With r²SCAN, we obtain for intermetallic SrAgGa₂ (R3̄m) an interband contribution to ε2 at 0.5 eV of 38, an interband contribution to ε2 at 0.75 eV of 52, an interband contribution to ε2 at 1 eV of 25, an interband contribution to ε2 at 1.25 eV of 16, an interband contribution to ε2 at 1.5 eV of 13 and an interband contribution to ε2 at 2 eV of 9.0.

With r²SCAN, we obtain for Rb₂GdF₆ (rubidium gadolinium fluoride) (P6̄2m) an interband contribution to ε2 at 3 eV of 0.00 and an interband contribution to ε2 at 5 eV of 0.00.

Calculations on Fr₂MnI₆ (francium manganese iodide) (Fm3̄m) with r2SCAN+U+rVV10 yield an interband contribution to ε2 at 3 eV of 0.82 and an interband contribution to ε2 at 5 eV of 0.67.

Calculations on intermetallic Mg₃HfPt₂ (Pmc2₁) with r²SCAN yield an interband contribution to ε2 at 3 eV of 9.5 and an interband contribution to ε2 at 5 eV of 6.8.

Calculations on Ca2Cu4AgGa3 (P-4m2) with r²SCAN yield an interband contribution to ε2 at 3 eV of 5.0 and an interband contribution to ε2 at 5 eV of 5.1.

With r²SCAN, we obtain for intermetallic SrGa₇ (C2/m) an interband contribution to ε2 at 3 eV of 19 and an interband contribution to ε2 at 5 eV of 3.8.

Calculations on HfZrBiSb (hafnium zirconium bismuth antimonide) (P6̄m2) with r2SCAN+rVV10 yield an interband contribution to ε2 at 3 eV of 17 and an interband contribution to ε2 at 5 eV of 11.

Calculations on CeTcSi (Pnma) with r²SCAN yield an interband contribution to ε2 at 3 eV of 17 and an interband contribution to ε2 at 5 eV of 11.

With r²SCAN, we obtain for VTiCP (P3̄m1) an interband contribution to ε2 at 0.5 eV of 62, an interband contribution to ε2 at 0.75 eV of 53, an interband contribution to ε2 at 1 eV of 42, an interband contribution to ε2 at 1.25 eV of 35, an interband contribution to ε2 at 1.5 eV of 29 and an interband contribution to ε2 at 2 eV of 19.

With r²SCAN, we obtain for La4Pd12Sn (Im-3m) an interband contribution to ε2 at 3 eV of 18 and an interband contribution to ε2 at 5 eV of 9.0.

With r²SCAN, we obtain for Hf8C3N3S2 (P-3m1) an interband contribution to ε2 at 3 eV of 6.4 and an interband contribution to ε2 at 5 eV of 6.8.

Calculations on Cs2PbAs2S6 (P-3m1) with r2SCAN+rVV10 yield an interband contribution to ε2 at 3 eV of 2.3 and an interband contribution to ε2 at 5 eV of 5.2.